Task: estimate the r2SCAN meta-GGA result for Ba3Lu2O5Te (P4/mmm).
Answer: density 7.18 g/cm³, energy above competing phases -5 meV/atom and cohesive energy 6.03 eV/atom

Task: estimate the r2SCAN+rVV10 result for Cu3In2GaSe6 (C2).
Answer: bulk modulus 67 GPa

Experiment gives GaSb (F-43m) a band gap of 0.7 eV (ZnS type, 298 K) and a density of 5.61 g/cm³ (300 K).
Q: What does HSE06 hybrid DFT give for GaSb (gallium antimonide)?
A: The theoretical least direct gap is 0.75 eV, the density is 5.50 g/cm³ and the energy above competing phases is -252 meV/atom.

Task: estimate the phonons alone in r2SCAN, at 300 K result for Sc2BC2 (I4/mmm).
Answer: mean free path of electrons at 300 K in r2SCAN, with any correction for spin-orbit coupling 8.1 nm and phonon-limited resistivity at 300 K in r2SCAN, with any correction for spin-orbit coupling 19.99 μΩ cm

Q: What does derived from HSE06 and from r2SCAN's bands fitted to HSE06's (with spin-orbit coupling) give for Cd3BeTe4 (I-42m) (temperature: 300, bands: hse06, carriers: electrons, doping: 19)?
A: The theoretical band gap with spin-orbit coupling is 1.79 eV.

Task: estimate the r2SCAN meta-GGA result for the (21-30) surface of ScHf (P-6m2).
Answer: surface energy 1.70 J/m2

Q: What does Boltzmann equation in r2SCAN give for Sr2Hf7O16 (R-3)?
A: The share of the lattice thermal conductivity that is tunnelling between modes at 300 K by the Boltzmann equation in r2SCAN is 11.00 %, the ratio of the best direction's lattice thermal conductivity to the worst's at 300 K by the Boltzmann equation in r2SCAN is 1.22, the lattice thermal conductivity in its worst direction at 300 K by the Boltzmann equation in r2SCAN is 5.45 W/(m K), the mean width of the phonons, as a share of their frequency, at 300 K by the Boltzmann equation in r2SCAN is 2.36 %, the mean lattice thermal conductivity at 300 K by the Boltzmann equation in r2SCAN is 5.84 W/(m K) and the mean lattice thermal conductivity in r2SCAN at 300 K in grains of 20 nm is 2.47 W/(m K).

Q: What does phonons alone in r2SCAN, at 300 K give for La3CS2 (C2/m) (spin-orbit: if heavy)?
A: The phonon-limited resistivity at 300 K in r2SCAN, with any correction for spin-orbit coupling is 48.89 μΩ cm and the mean free path of electrons at 300 K in r2SCAN, with any correction for spin-orbit coupling is 5.0 nm.